First-principles data

GGA-PBE run on B₂Be (R-3m) finished: magnetization M = 0.00 μB per atom
GGA-PBE run on Rh₃Te (P4/nmm) finished: magnetization M = 0.09 μB per atom
HSEsol run on AlSi₂Te₆Tl (P312) finished: magnetization M = 0.00 μB per atom
r2SCAN+U run on LiO₈V₄ (Pm) finished: magnetization M = 0.38 μB per atom
r²SCAN run on CsLi₂P (Pmmn) finished: magnetization M = 0.00 μB per atom
r²SCAN run on PbHgF4 (R-3m) finished: magnetization M = 0.00 μB per atom
GGA-PBEsol run on cubic Laves phase LaAl2 (Fd-3m) finished: magnetization M = 0.00 μB per atom
r²SCAN run on X1-Gd₂O₅Si finished: magnetization M = 0.00 μB per atom
GGA-PBE run on Ga2SiTe (I-42d) finished: magnetization M = 0.00 μB per atom
GGA-PBE run on B₄CoV₃ (Immm) finished: magnetization M = 0.00 μB per atom
GGA-PBE run on alpha-MoB2 (P6/mmm) finished: magnetization M = 0.00 μB per atom
r2SCAN+rVV10 run on AgAuPt₂ (R-3m) finished: magnetization M = 0.00 μB per atom
r²SCAN run on Cu2ZnTcO6 (P1) finished: magnetization M = 0.10 μB per atom
r²SCAN run on Ag₃C₆CdKN₆ (P312) finished: magnetization M = 0.00 μB per atom
GGA-PBE run on AuGdO₄Sc₂ (P4/mmm) finished: magnetization M = 0.00 μB per atom
HSEsol run on BeGa2S4 (P-42m) finished: magnetization M = 0.00 μB per atom
r2SCAN+rVV10 run on KHgAu(CN)3 (C2/m) finished: magnetization M = 0.00 μB per atom
GGA-PBE run on BaPtSi₃ (I4mm) finished: magnetization M = 0.00 μB per atom
r2SCAN+U run on Mn4Fe6O13 (I-43m) finished: magnetization M = 0.00 μB per atom
r²SCAN run on Co₉Fe₈Y₂ (R-3m) finished: magnetization M = 1.91 μB per atom
r2SCAN+rVV10 run on BiLiO₂ (Ibam) finished: magnetization M = 0.00 μB per atom
r²SCAN run on Au₄ScSn₄ (P3m1) finished: magnetization M = 0.00 μB per atom
r²SCAN run on AsO₆Tl₂V (Pmc2₁) finished: magnetization M = 0.00 μB per atom
r2SCAN+rVV10 run on RbIn3S4 (I422) finished: magnetization M = 0.00 μB per atom